First-principles data

r²SCAN predicts that Pt2Cu3 (space group I4/mmm) (remark: without LO-TO splitting) has a top optical phonon of 241 cm-1.
HSE predicts that AuZnGa2 (space group Cmcm) has a bulk modulus of 84 GPa.
GGA-PBEsol predicts that YGaCO (space group P63mc, hexagonal) has a refractive index at 193 nm of 2.273, an extinction coefficient at 193 nm of 1.854, a long-wavelength refractive index (mean over directions) of 2.804 and a birefringence (extraordinary less ordinary index) of -0.360.
GGA-PBEsol predicts that K2VBr6 (space group Fm-3m, cubic) (ferromagnetically ordered) has an energy of formation of -1.37 eV/atom.
OFR2 gives Cs2AgGeBr5Cl (space group I4mm) a density of states within about 0.2 eV of the Fermi level of 0.134 states/eV per atom.
GGA-PBEsol gives Ti2WC2 (space group P4/mbm, tetragonal) (remark: doubtful) a volume of 10.3 Å³/atom.
MN15 gives SrAg2SnS3Se (space group P21, monoclinic) (remark: doubtful: it includes the strain energy of another functional's geometry) an energy relative to the P1 order of -0.714 meV/atom.
r²SCAN predicts that Fe2Ni (space group P-3m1, trigonal) has a net moment of 2.07 μB/atom.
GGA-PBEsol predicts that Sr2UZnO6 (space group Fm-3m) (remark: without LO-TO splitting) has a top optical phonon of 785 cm-1.
GGA-PBEsol predicts that YRu3AlSn (space group P63/mmc, hexagonal) has an energy of formation of -0.20 eV/atom.
GGA-PBEsol predicts that CaNiO3 (space group P63mc, hexagonal) has an energy of formation of -1.70 eV/atom.
r²SCAN predicts that Zr4ZnSnC2 (space group P-6m2, hexagonal) (at the lattice parameters of Ta4ZnSnC2) has a density of states within about 0.2 eV of the Fermi level of 0.572 states/eV per atom.